{"formula": "Sn7Be8ZrAs12P4", "sg": "P1", "xc": "r²SCANh", "net magnetic moment [μB per atom]": 0.0}
{"formula": "Ag2HgSiTe2S2", "sg": "C2", "xc": "r²SCAN+rVV10", "net magnetic moment [μB per atom]": 0.0}
{"formula": "Zr2EuBaO6", "sg": "P4/mmm", "xc": "HSE06 hybrid DFT", "remark": "the magnetic order is undecided", "net magnetic moment [μB per atom]": 0.7}
{"formula": "Li2Ta4O11", "sg": "R-3c", "xc": "r2SCAN meta-GGA", "net magnetic moment [μB per atom]": 0.0}
{"formula": "Nb3O", "sg": "R-3c", "xc": "r2SCAN meta-GGA", "net magnetic moment [μB per atom]": 0.0}
{"formula": "CdHgMg14O16", "sg": "P4/mmm", "xc": "HSE06 hybrid DFT", "net magnetic moment [μB per atom]": 0.0}
{"formula": "V7Ge", "sg": "Pm-3", "xc": "DFT (PBEsol)", "net magnetic moment [μB per atom]": 0.0}
{"formula": "BiLaSrBaO6", "sg": "P-1", "xc": "HSE06 hybrid DFT", "net magnetic moment [μB per atom]": 0.0}
{"formula": "Nb3Sr4O10", "sg": "I4/mmm", "xc": "r²SCAN+rVV10", "net magnetic moment [μB per atom]": 0.0}
{"formula": "Y4NiRh3", "sg": "Pm", "xc": "r2SCAN meta-GGA", "net magnetic moment [μB per atom]": 0.0}
{"formula": "Sn4RhSr", "sg": "I4/mcm", "xc": "r²SCAN+rVV10", "net magnetic moment [μB per atom]": 0.0}
{"formula": "In2SrS4", "sg": "Imma", "xc": "r2SCAN meta-GGA", "net magnetic moment [μB per atom]": 0.0}
{"formula": "GaPt4Fe3", "sg": "P4/mmm", "xc": "r2SCAN meta-GGA", "net magnetic moment [μB per atom]": 1.4}
{"formula": "BiYO3", "sg": "R3c", "xc": "r²SCAN+rVV10", "net magnetic moment [μB per atom]": 0.0}
{"formula": "Ga7InMg16P8N32", "sg": "Cm", "xc": "r²SCANh", "net magnetic moment [μB per atom]": 0.0}
{"formula": "Hf2ZrSb", "sg": "Cmcm", "xc": "r2SCAN meta-GGA", "net magnetic moment [μB per atom]": 0.0}
{"formula": "ZrNi2B2", "sg": "I4/mmm", "xc": "r2SCAN meta-GGA", "net magnetic moment [μB per atom]": 0.0}
{"formula": "Sn4Cu8Ca3", "sg": "P6_3mc", "xc": "r2SCAN meta-GGA", "net magnetic moment [μB per atom]": 0.0}
{"formula": "CuBiS", "sg": "Pnma", "xc": "r2SCAN meta-GGA", "net magnetic moment [μB per atom]": 0.0}
{"formula": "ordered Cd0.75Zn0.25S", "sg": "P-43m", "xc": "r²SCAN+rVV10", "net magnetic moment [μB per atom]": 0.0}
{"formula": "ZnAs2", "sg": "P21/c", "xc": "HSE06 hybrid DFT", "net magnetic moment [μB per atom]": 0.0}
{"formula": "Ag4SO4Te", "sg": "P2_13", "xc": "r2SCAN meta-GGA", "net magnetic moment [μB per atom]": 0.0}
{"formula": "Zr2MgO5", "sg": "Cmcm", "xc": "HSE06 hybrid DFT", "net magnetic moment [μB per atom]": 0.0}
{"formula": "RuSe2", "sg": "Pa-3", "xc": "r²SCAN+rVV10", "net magnetic moment [μB per atom]": 0.0}
{"formula": "CaZnSn", "sg": "P63/mmc", "xc": "r²SCAN+rVV10", "net magnetic moment [μB per atom]": 0.0}
{"formula": "Bi2W3O16Te2", "sg": "C2/c", "xc": "r²SCAN+rVV10", "net magnetic moment [μB per atom]": 0.0}
{"formula": "CaZn3Ga", "sg": "I4mm", "xc": "r2SCAN meta-GGA", "net magnetic moment [μB per atom]": 0.0}
{"formula": "MoErC2", "sg": "Pnma", "xc": "r2SCAN meta-GGA", "remark": "4f moments left out", "net magnetic moment [μB per atom]": 0.0}
{"formula": "Gd3Co4Ge4", "sg": "I-43m", "xc": "r2SCAN meta-GGA", "net magnetic moment [μB per atom]": 0.0}
{"formula": "La2MgMoO6", "sg": "P-1", "xc": "r²SCAN+U", "net magnetic moment [μB per atom]": 0.0}
{"formula": "FeHo3B7", "sg": "Cmcm", "xc": "r2SCAN meta-GGA", "remark": "4f moments left out; the magnetic order is undecided", "net magnetic moment [μB per atom]": 0.0}
{"formula": "BaNb2O6", "sg": "Pmma", "xc": "r²SCAN+rVV10", "net magnetic moment [μB per atom]": 0.0}